Computed values

According to HSE06, a sheet of Bi2Sb2Se3Te3 has an electron affinity of 4.84 eV. According to DD-r2SCANH, ZrSSe (space group Pmn21) has a computed widest gap near the Fermi level of 1.561 eV and a computed gap between filled and empty levels of 1.561 eV. Measurements on ZrSSe (P-3m1) find a band gap of 1.46 eV (single crystal, n-type, approximate). According to r2SCAN, LaY5C3Se3 (space group Cm) has a volume of 21.0 Å³ per atom. According to LDA, the (110) surface of La2H5 (space group I41/amd) (7.8 Å film) has a density of states within about 0.2 eV of the Fermi level of 0.285 states/eV per atom. According to r2SCAN, a neutral missing Bi atom in Ba5Bi2P (space group P-1) (32-site supercell) has a density of states within about 0.4 eV of the Fermi level of 0.629 states/eV per atom. At the r2SCAN level, substitutional Pb on the Ag site in HfZrAg (space group P4/nmm) (1 of 8 replaced) shows a density of states within about 0.4 eV of the Fermi level of 0.851 states/eV per atom. At the r2SCAN+rVV10 level, the (11-20) surface of ZnAlAsS (space group R3m) (9.8 Å film) shows a computed band gap of 1.96 eV. According to HSE06, a neutral Ge vacancy in YGaGe (space group P3m1) (24-atom cell) has a density of states within about 0.4 eV of the Fermi level of 0.284 states/eV per atom. At the PBEsol level, substitutional Cd on the Fe site in LiLa2FeO6 (space group R-3) (1 of 4 replaced) (remark: not the ground state) shows a net spin moment of the cell of 10 μB and a largest spin moment on one atom of 2.214 μB. According to HSE06, Np2TaRh9 (space group P-3m1) has a computed band gap of 0.00 eV. According to r2SCAN, a (0 0 1) slab of InSeO3F (space group P-1) (13.1 Å thin film) has a computed band gap of 3.64 eV. According to MS0, a neutral missing Cu atom in TaPdCu4 (space group F-43m) (24-atom cell, μ_i = μ_i(pure element)) (remark: doubtful: it includes the strain energy of another functional's geometry) has a defect formation energy of 1.08 eV. At the r2SCAN+rVV10 level, substitutional Pt on the Ir site in IrAg2Zn5 (space group C2/m) (1 of 4 replaced) (remark: doubtful: it includes the strain energy of another functional's geometry) shows a substitution energy of -0.59 eV. According to LDA+SOC, AuAl (space group Pnma) has an energy of formation of -0.49 eV per atom. Experimentally, AuAl (phase not stated) has a formation enthalpy of -18.5 kcal/mol (298 K). At the r2SCAN level, substitutional C on the N site (next to 3 Nb and 3 V) in Hf2NbVN4 (space group P3m1) (1 of 16 replaced) shows a lattice constant a of 3.022 Å, a lattice constant c of 10.75 Å, a mean distance from the doped site to its 6 nearest neighbours of 2.175 Å and a change in volume per atom of 0.220 %. At the HISS level, Zr6AlO (space group R-3) shows a density of states within about 0.2 eV of the Fermi level of 0.544 states/eV per atom.